First-principles data

| crystal | symmetry | system | method | remark | result |
|---|---|---|---|---|---|
| In4Al3P3As4 | Cm | Hg substituting for Al (site 2 of 3), 1 in 9 | r²SCAN | - | substitution energy 2.11 eV |
| bridgmanite (MgO3Si) | - | Na_{Mg}, on 1 of 8 sublattice sites | r²SCAN | - | lattice constant a 4.951 Å; lattice constant b 6.895 Å; lattice constant c 4.804 Å; mean distance from the doped site to its 8 nearest neighbours 2.289 Å; change in volume per atom 0.919 % |
| Cr2NbPd9 | P4/mmm, #123 | - | EV93 | - | density of states within about 0.4 eV of the Fermi level 0.852 states/eV per atom; spin polarisation near the Fermi level 51.00 %; largest spin moment on one atom 3.206 μB |
| TaPd2Cu | P4/mmm | (110) surface, 10.0 Å film | GGA-PBEsol | - | surface energy 2.19 J/m2 |
| Mo2Se5TeV | - | W_{Mo} (next to 4 Se and 2 Te) in a sheet, on 1 of 6 sublattice sites | r²SCAN | - | lattice constant a 3.362 Å; lattice constant b 17.53 Å; height between the outermost atoms 3.537 Å; mean distance from the doped site to its 6 nearest neighbours 2.591 Å; change in area per atom 0.025 % |
| Au4InSrZn | I-4m2, #119 | Au_{In}^0, simulation box of 28 atoms | GGA-PBEsol | - | density of states within about 0.4 eV of the Fermi level 0.330 states/eV per atom |
| α-Sn | Fd-3m | Lu substituting for Sn, 12.5% Lu | r²SCAN | - | density of states within about 0.4 eV of the Fermi level 0.659 states/eV per atom |
| Nb4MoSSe9 | R3m | Sb substituting for Se (site 8 of 9), 3.7% Sb | rVV10 | - | lattice constant a 3.457 Å; lattice constant c 96.72 Å; mean distance from the doped site to its 3 nearest neighbours 2.979 Å; change in volume per atom 0.305 % |
| BaGe4Pd4 | I4/m, #87 | (101)-oriented surface, thickness t = 8.3 Å | GGA-PBEsol | - | computed band gap 0.00 eV |
| Al4GeRh | I41/amd, #141 | (110)-oriented surface, thickness t = 8.4 Å | DFT-LDA | - | work function 4.51 eV |
| ScPdCu3Ni | R3m | - | PET-OMat-S (machine-learned potential) | - | bulk modulus 141 GPa |
| CN2Nb6 | P-31m, #162 | (10-10)-oriented surface, thickness t = 18.4 Å | vdW-DF3-opt2 | - | density of states within about 0.2 eV of the Fermi level 0.572 states/eV per atom |
| Co2IrTi3 | P4/mmm, #123 | V_{Ti}^0 (8-fold site), simulation box of 24 atoms | r²SCAN | doubtful | largest spin moment on one atom 1.299 μB |
| GaS | Pnnm, #58 | (100)-oriented surface, thickness t = 10.4 Å | DFT-LDA | - | electron affinity 4.48 eV |
| Cl6HgIr | C2, #5 | 2D sheet, 1L | r2SCAN+D3(BJ) | - | spin polarisation near the Fermi level -92.76 %; largest spin moment on one atom 0.591 μB |
| Sc2CoGa | Fm-3m | (110) surface, 4.5 Å film | GGA-PBEsol | not the ground state | net magnetic moment 0.00 μB/atom |